When ErFe2Si2 (No. 139) is calculated with r2SCAN meta-GGA, the mean Bader charge on erbium atoms is 1.60 e, the mean Bader charge on iron atoms is 0.04 e and the mean Bader charge on silicon atoms is -0.84 e.
When Pd7Cu4Sn (P-3m1) is calculated with r2SCAN meta-GGA, the electron occupation of the 5p subshell per tin atom is 2.6 and the EF-referenced center of mass of the occupied Sn 5p partial DOS is -4.40 eV.
When Sc14HfZr (No. 38) is calculated with r2SCAN meta-GGA, the DOS(EF) (with SOC) is 0.87 per eV per atom and the cohesive energy including spin-orbit coupling is 4.23 eV atom⁻¹.
When Ca2Pd5Si3 (No. 72) is calculated with r2SCAN meta-GGA, the ρλ along the worst axis is 36.8 ×10⁻¹⁶ Ω m².
When CaRhAg (No. 74) is calculated with r2SCAN meta-GGA, the L* is 80, the CIELAB a* is 1, the b* is 1 and the chroma (C*ab) is 1.
When Sr2Cu3Ga2 (C2/m) is calculated with r2SCAN meta-GGA, the V/N is 21.0 A^3/atom.
When TiCoRuZn (No. 99) is calculated with r2SCAN meta-GGA, the real part of the dielectric function at 633 nm is 7.8 and the imaginary permittivity ε″ at 633 nm is 24.
We ran r2SCAN meta-GGA on Ti2TaFe3 (No. 123) and found that its Vzz at the Ti nucleus is 0.09 ×10²¹ V/m², its Ti-site field-gradient asymmetry parameter is 0.00, its magnitude of the Ti quadrupole coupling constant is 0.555 MHz, its highest NQR transition frequency for Ti is 0.119 MHz, its Vzz at the Ta nucleus is 7.90 ×10²¹ V/m² and its Ta-site field-gradient asymmetry parameter is 0.00.
We ran r2SCAN meta-GGA on Li4CdO3 (R-3m) and found that its energy separation between the two highest valence bands is 0.00 eV.
When Ni3P (Pnma) is calculated with r2SCAN meta-GGA, the mean Bader charge on nickel atoms is 0.14 e and the mean Bader charge on phosphorus atoms is -0.43 e.
We ran r2SCAN meta-GGA on Sc2Pd5Au (No. 55) and found that its formation energy from the elements is -0.90 eV atom⁻¹.
We ran r2SCAN meta-GGA on Ni5IrGa6 (No. 12) and found that its V/N is 12.3 A^3/atom.